Computed values

When the reaction Ru(cymene)(chd)* → Ru(chd)* + cymene* on Ru(0001) precovered with 5.0 O per nm² (1.59 nm² cell, chd: 1,3-cyclohexadiene, cymene: p-cymene) is calculated with RPBE//rev-vdW-DF2 (remark: any barrier to entering the layer is left out; DFT didn't follow the whole path), the transition-state energy referenced to the vapour-phase reactant is 2.52 eV.